Computed values

Q: What does r2SCAN+rVV10 give for NaBaBi intermetallic (space group P-62m)?
A: The shear modulus is 19.0 GPa, the Young's modulus is 46.1 GPa, the Poisson ratio is 0.21, the density is 5.61 g/cm³, the hydrostatic bulk modulus is 26.6 GPa and the universal anisotropy index is 0.22.

Q: What does r2SCAN+rVV10 give for La4PSe2S (space group P2/m)?
A: The shear modulus is 42.5 GPa, the Young's modulus is 108 GPa, the Poisson ratio is 0.27, the density is 5.91 g/cm³, the hydrostatic bulk modulus is 78.2 GPa and the universal anisotropy index is 1.8.